First-principles data

| Crystal | Symmetry | Functional | Remark | ΔH_f [eV atom⁻¹] |
|---|---|---|---|---|
| hexagonal manganese diphosphide (MnP2) | #191 | PET-OMat-S (machine-learned potential) | not the ground state; doubtful: it relaxed to a cell whose proportions differ from the given one's by over 8% | 0.32 |